Calculated properties

| Formula | Space group | Method | Effective mass of electrons [m0] |
|---|---|---|---|
| monoclinic AlGaSc₂N₄ | Cm | PBEsol | 0.39 |